ordered Rb2S0.5Se0.5 (P4/mmm, tetragonal), (001) biaxial strain, ε∥ = +1%, ε⊥ = 0 by r2SCAN -> E(ε) − E(0) 0.962 meV atom⁻¹, average in-plane normal stress (+ tensile, − compressive) 0.366 GPa
Li2Hg2PSb (R3m, rhombohedral), -0.5% strain applied along the [1-100] axis by HISS+SOC -> E(ε) − E(0) 0.112 meV atom⁻¹, σ_uniaxial (tensile > 0) -0.351 GPa
Ag3TaSSe3 (R3m, rhombohedral), (0001) in-plane biaxial strain of -1.5% by r2SCAN -> E(ε) − E(0) 1.139 meV atom⁻¹, average in-plane normal stress (+ tensile, − compressive) -0.412 GPa
ordered In0.5Al0.5N (R3m, rhombohedral), (10-10) in-plane biaxial strain of +0.8% by PBEsol -> E(ε) − E(0) 1.544 meV atom⁻¹, average in-plane normal stress (+ tensile, − compressive) 2.458 GPa
Be3ZnSeTe3 (Pm, monoclinic), (100) in-plane biaxial strain of -2% by GFN1-xTB (tight binding) -> E(ε) − E(0) 10.12 meV atom⁻¹, average in-plane normal stress (+ tensile, − compressive) -3.756 GPa
GaAl2N3 (P3m1, trigonal), (0001) in-plane biaxial strain of +2% by MS-PBEl -> E(ε) − E(0) 10.21 meV atom⁻¹, average in-plane normal stress (+ tensile, − compressive) 8.346 GPa
ordered InSb0.75P0.25 (Cm, monoclinic), +1% strain applied along the [001] axis by r2SCAN -> E(ε) − E(0) 0.590 meV atom⁻¹, σ_uniaxial (tensile > 0) 0.616 GPa
wurtzite BeO (P63mc), +2% biaxial strain in the (10-10) plane, other dimensions held by r2SCAN -> E(ε) − E(0) 8.584 meV atom⁻¹, average in-plane normal stress (+ tensile, − compressive) 10.26 GPa
Tl2ZrF6 (P-3m1, trigonal), (0001) in-plane biaxial strain of +2% by vdW-DF2 -> E(ε) − E(0) 2.393 meV atom⁻¹, average in-plane normal stress (+ tensile, − compressive) 1.073 GPa
CsRb2NbSe3Te (Cm, monoclinic), uniaxial strain ∥ [010]: +3%, transverse dimensions constant by MS0 -> E(ε) − E(0) 1.952 meV atom⁻¹, σ_uniaxial (tensile > 0) 0.566 GPa
antifluorite Li2Te (Fm-3m), -1% biaxial strain in the (001) plane by PBEsol+D3(BJ) -> E(ε) − E(0) 0.772 meV atom⁻¹, average in-plane normal stress (+ tensile, − compressive) -0.576 GPa
ordered GaSe0.75S0.25 (P6_3mc, hexagonal), (0001) in-plane biaxial strain of -1.2% by rVV10 -> E(ε) − E(0) 2.458 meV atom⁻¹, average in-plane normal stress (+ tensile, − compressive) -1.349 GPa
BeZnTe2 (P-4m2, tetragonal), -0.75% strain applied along the [001] axis by PET-OMAD-S (machine-learned potential) -> E(ε) − E(0) 0.242 meV atom⁻¹, σ_uniaxial (tensile > 0) -0.416 GPa
Mg2H2O3 (P-3m1, trigonal), -3% strain applied along the [11-20] axis by LDA -> E(ε) − E(0) 5.186 meV atom⁻¹, σ_uniaxial (tensile > 0) -6.833 GPa
Cs2SrMg2S4 (C2/m, monoclinic), (001) in-plane biaxial strain of -0.8% by r2SCAN -> E(ε) − E(0) 0.779 meV atom⁻¹, average in-plane normal stress (+ tensile, − compressive) -0.529 GPa
HgZn3SeTe3 (Pmm2, orthorhombic), [100], [010] shear strain component = +3.38% by LDA -> E(ε) − E(0) 1.444 meV atom⁻¹, shear component of the stress tensor 0.501 GPa
InN (F-43m), -1.2% biaxial strain in the (001) plane by PET-OMAD-S+D3(BJ) (machine-learned potential) -> E(ε) − E(0) 1.889 meV atom⁻¹, average in-plane normal stress (+ tensile, − compressive) -1.670 GPa
V3C2N (Immm, orthorhombic), (001) in-plane biaxial strain of +1.5% by GFN1-xTB (tight binding) -> E(ε) − E(0) 5.496 meV atom⁻¹, average in-plane normal stress (+ tensile, − compressive) 5.369 GPa
Th2N2Se (P-3m1, trigonal), -1% strain applied along the [1-100] axis by PBEsol+SOC -> E(ε) − E(0) 0.893 meV atom⁻¹, σ_uniaxial (tensile > 0) -1.440 GPa
Ba6Sr2MgCa3 (Imm2, orthorhombic), -0.75% strain applied along the [100] axis by PET-MAD-S 1.6 (machine-learned potential) -> E(ε) − E(0) 0.118 meV atom⁻¹, σ_uniaxial (tensile > 0) -0.085 GPa
ScAgSe2 (R3m, rhombohedral), uniaxial strain ∥ [0001]: +3%, transverse dimensions constant by r2SCAN -> E(ε) − E(0) 8.179 meV atom⁻¹, σ_uniaxial (tensile > 0) 3.566 GPa
rhombohedral alite (Ca3SiO5), +1% strain applied along the [0001] axis by PET-MAD-S 1.6+D3(BJ) (machine-learned potential) -> E(ε) − E(0) 0.636 meV atom⁻¹, σ_uniaxial (tensile > 0) 1.478 GPa
15R-ZnS (R3m), -1.5% uniaxial strain along [1-100] by PBEsol -> E(ε) − E(0) 1.273 meV atom⁻¹, σ_uniaxial (tensile > 0) -1.403 GPa
Pb3O4 (Pbam), -1.5% biaxial strain in the (100) plane by PET-OMat-S (machine-learned potential) -> E(ε) − E(0) 2.990 meV atom⁻¹, average in-plane normal stress (+ tensile, − compressive) -1.858 GPa
LaAuSe2 (Pnnm, orthorhombic), (010) biaxial strain, ε∥ = -4.5%, ε⊥ = 0 by optB88-vdW -> E(ε) − E(0) 35.51 meV atom⁻¹, average in-plane normal stress (+ tensile, − compressive) -4.853 GPa
MgCd2Zn2S5 (Imm2, orthorhombic), (001) in-plane biaxial strain of +0.5% by r2SCAN -> E(ε) − E(0) 0.228 meV atom⁻¹, average in-plane normal stress (+ tensile, − compressive) 0.323 GPa
In4GaAs3Sb2 (R3m, rhombohedral), (11-20) in-plane biaxial strain of +1% by SOGGA -> E(ε) − E(0) 1.606 meV atom⁻¹, average in-plane normal stress (+ tensile, − compressive) 0.893 GPa
Sr2SiF8 (C2/m, monoclinic), +2% strain applied along the [001] axis by TM -> E(ε) − E(0) 1.525 meV atom⁻¹, σ_uniaxial (tensile > 0) 2.240 GPa
chalcopyrite CuBSe2, +1.5% strain applied along the [110] axis by PET-MAD-S 1.6 (machine-learned potential) -> E(ε) − E(0) 1.499 meV atom⁻¹, σ_uniaxial (tensile > 0) 1.904 GPa
zinc-blende MgSe, (110) in-plane biaxial strain of -1.5% by WC -> E(ε) − E(0) 2.653 meV atom⁻¹, average in-plane normal stress (+ tensile, − compressive) -1.062 GPa
ordered AlAs0.5Sb0.5 (I-42d, tetragonal), (001) in-plane biaxial strain of +1.2% by r2SCAN -> E(ε) − E(0) 2.326 meV atom⁻¹, average in-plane normal stress (+ tensile, − compressive) 1.179 GPa
CaAgSeCl (R-3m), +1.5% biaxial strain in the (0001) plane by optB88-vdW (remark: doubtful: it relaxed to a cell whose proportions differ from the given one's by over 8%) -> E(ε) − E(0) 1.409 meV atom⁻¹, average in-plane normal stress (+ tensile, − compressive) 0.675 GPa